DFT results

Formula & Symmetry & System & Theory & Atomic volume [Å3/atom] \\
\hline
Al$_2$GaGeLa$_2$ & P-6m2, no. 187 & - & PET-OMat-S (machine-learned potential) & 24.1 \\
O$_2$TeY$_2$ & I4/mmm, no. 139 & uniaxial [100] strain of +0.8% & HSE06 & 19.1 \\
CClF3 & Cmc21 & at 4 GPa & r2SCAN+D3(BJ)-ATM & 12.7 \\
AlGaZn$_2$Zr$_2$ & P-6m2, no. 187 & - & PET-OMAD-S (machine-learned potential) & 16.9 \\